Computed values

Q: What does r2SCAN+U give for olivine-type lithium cobalt(II) phosphate?
A: The B/G is 1.87, the longitudinal wave speed c_L is 6.85 km/s, the S-wave velocity V_S is 3.83 km/s, the average speed of sound is 4.26 km/s, the Debye temperature (Θ_D) is 586 K and the minimal lattice thermal conductivity (k_min) is 1.7 W m⁻¹ K⁻¹.

Q: What does r2SCAN meta-GGA give for LaMg4Co [Pmma, orthorhombic] (remark: metallic, and in good metals electrons carry most of the heat)?
A: The B/G is 1.67, the longitudinal wave speed c_L is 4.63 km/s, the S-wave velocity V_S is 2.67 km/s, the average speed of sound is 2.97 km/s, the Debye temperature (Θ_D) is 312 K and the minimal lattice thermal conductivity (k_min) is 0.69 W m⁻¹ K⁻¹.

Q: What does r2SCAN meta-GGA give for Ba2Ag4InSn3 [P-4m2] (remark: metallic, and in good metals electrons carry most of the heat)?
A: The B/G is 2.53, the longitudinal wave speed c_L is 3.34 km/s, the S-wave velocity V_S is 1.70 km/s, the average speed of sound is 1.90 km/s, the Debye temperature (Θ_D) is 189 K and the minimal lattice thermal conductivity (k_min) is 0.42 W m⁻¹ K⁻¹.

Task: estimate the r2SCAN meta-GGA result for Ti4Ir5Ga [P4/mmm, tetragonal] (remark: metallic, and in good metals electrons carry most of the heat).
Answer: B/G 2.51, longitudinal wave speed c_L 5.20 km/s, S-wave velocity V_S 2.65 km/s, average speed of sound 2.97 km/s, Debye temperature (Θ_D) 362 K and minimal lattice thermal conductivity (k_min) 0.98 W m⁻¹ K⁻¹